[HSE06 ΔSCF on r2SCAN+rVV10 geometries] (101) face of alpha-cristobalite SiO2 carrying 4.9 hydroxyls per square nanometre as single silanols, C atom (in C11H24N3Zr; bonded to H, 2 C and Zr; one of 5 alike) of reacted ZrCp(NMe2)3 (turned into C11H24N3Zr (with H from the slab, on O)), adsorbate coverage of 0.61 per nm² (remark: its lab check passed, but had no case like this; other products may be lower): carbon 1s ionisation energy referred to the adsorbate-free surface's vacuum level after calibration against a single measured line = 290.49 eV
[RPBE ΔSCF on r2SCAN+rVV10 geometries] clean Mo(110), N atom (in C10H24MoN3; bonded to C and Mo, and to 2 Mo of the surface; one of 2 alike) of reacted Mo(NtBu)2(NMe2)2 (split into C10H24MoN3 (on Mo) and C2H6N (on Mo)), adsorbate coverage of 0.65 per nm² (remark: not checked against measurements; other products may be lower): core-level N 1s binding-energy shift (relative to N bonded to C and Mo in gaseous Mo(NtBu)2(NMe2)2, after adding the adsorbate-free surface's work function) = 0.11 eV
[ωB97X-D3(BJ)] gaseous Mo(cod)(CO)⁻, doublet, anion of: carbonyl(1,5-cyclooctadiene)molybdenum: vibrational zero-point energy = 5.099 eV
[optB88-vdW//rev-vdW-DF2] CH3C(C)CH(ads) → CH3CC(ads) + CH(ads) on W(110) (remark: not checked against measurements): reaction energy relative to isolated adsorbed species, without coadsorbate interactions = -1.21 eV
[ωB97M-V//r2SCAN+rVV10] fluorinated bixbyite In2O3(111), with 3.4 F per nm², reaction In(acac)3* → In vacancy + In(acac)3(g) at a top In atom (originally bonded to 3 O and 3 F), 1.78 nm² cell (remark: not checked against measurements; a state may be metastable): ΔE_des of the etch product = 4.79 eV
[r2SCAN+rVV10] SiI4 on H-covered Ru(0001) (θ_H = 1 ML, fcc hollows), coverage 0.99 per nm², reacted: split into SiI3 (on Ru) and I (on Ru), 1 I-Si bond opened (remark: not checked against measurements; other products may be lower): reactive adsorption energy relative to the gas-phase molecule (negative = exothermic) = -1.12 eV
[optB88-vdW//r2SCAN+rVV10] amorphous Al2O3 with 7.2 OH per nm², reaction PhPO3H2 → C6H6O3P* + H* (by O-H scission; PhPO3H2 = phenylphosphonic acid), 1.11 nm² cell (remark: r2SCAN+rVV10 missed its lab check on barriers; a lower path may exist; includes a surface proton's move; one patch of a glass that a learned potential made; other bonds change too; the slab has a lower form): activation barrier from the adsorbed state = 0.85 eV
[r2SCAN meta-GGA] one added water molecule (whole or as two hydroxyls) in amorphous InGaZnO4 of low density (5.53 g/cm³), charge 0, as two hydroxyls, with O bonded to Ga at 1.87 Å, Zn at 1.94 Å, and O bonded to Zn at 2.02 Å, Zn at 2.02 Å, In at 2.42 Å (remark: a learned potential made the glass): maximum harmonic wavenumber ν̃_max of the defect atoms, host held fixed = 3178 1/cm, average Bader charge of those O atoms = -1.30 e
[r2SCAN+rVV10] 2H-MoSe2, F-on-Se substitution (F_Se): Bader charge on F for defect charge state q = +1 = -0.72 e, Bader charge on F for defect charge state q = 0 = -0.73 e, Bader charge on F for defect charge state q = -1 = -0.74 e
[B2GP-PLYP-D3(BJ)//ωB97X-D3(BJ)] gas-phase dissociative electron attachment e⁻ + SiH2(OEt) → SiH(OEt)⁻ + H (remark: not checked against measurements): thermochemical threshold at 0 K = 2.01 eV
[r2SCAN+rVV10//rev-vdW-DF2] the reaction B2* → 2 B* on Si-terminated tetragonal MoSi2(112) (remark: not checked against measurements; the surface itself rearranges; an adsorbed atom has sunk below the surface): reaction energy relative to isolated adsorbed species, without coadsorbate interactions = 0.00 eV
[HSE06-D3(BJ)//r2SCAN+rVV10] β-Si3N4(0001) bearing 6.0 NH2 groups and 6.0 NH groups per nm², reaction N-H* + Si(nPr)Cl3 → N-Si(nPr)Cl2* + HCl (first ligand exchange), 1.50 nm² surface cell (remark: r2SCAN+rVV10 missed its lab check on barriers; other bonds change too): barrier for the back reaction of the adsorbed products = 1.33 eV, energetic span δE, max(E_j − E_i) with state j after state i, desorption included = 1.10 eV
[r2SCAN+rVV10] one Li atom on a free-standing 1H-WSe2 monolayer with an Se tetravacancy, two adjacent sites vacant in both the top and bottom faces, as adsorbed (remark: this method missed its lab check): distance of the atom from the monolayer mid-plane = 2.28 Å
[r2SCAN+rVV10] single Mo atom adsorbed on the Cu(100) surface at 1/4 ML C coverage (remark: the adatom is metastable, as it's lower once it enters or rearranges the surface; the added element's arrangement is assumed): adatom–C bond length (shortest) at the most stable site = 1.85 Å, adatom z coordinate at its ground-state site, with the clean surface's topmost atom at z = 0 = 1.51 Å, QTAIM (Bader) charge at the minimum-energy site = 0.77 e, absolute value of the Hirshfeld-projected spin moment on the adatom, most stable site = 2.25 Bohr magnetons
[transition-state theory on HSE06-D3(BJ)//r2SCAN+rVV10] 2×1 reconstruction of the clean Si(001) surface, reaction Si3H8(g) → Si2H5* + SiH3* (dissociative adsorption; the two halves go to facing atoms of two dimer rows) at whichever two nearby dimer atoms give the lowest path (bare Si and bare Si), 2.36 nm² surface cell (remark: r2SCAN+rVV10 missed its lab check on barriers; a lower path may exist; a state with two lone dangling bonds may have a lower, spin-polarized form; its electronic state is in doubt): log10 of the rate coefficient in s⁻¹ for crossing the barrier out of the adsorbed state at 800 °C = 7.0, log10 of the rate coefficient in s⁻¹ for crossing the barrier out of the adsorbed state at 1000 °C = 8.0
[r2SCAN+rVV10] Sc-doped layered hexagonal AlN (12.5% of cation sites, layers held flat), zero pressure, one Al42Sc6N48 SQS: effective CN of Al = 4.7, mean bond length around Al = 1.958 Å, effective CN of Sc = 4.9, mean bond length around Sc = 2.089 Å, effective CN of N = 4.7, mean bond length around N = 1.970 Å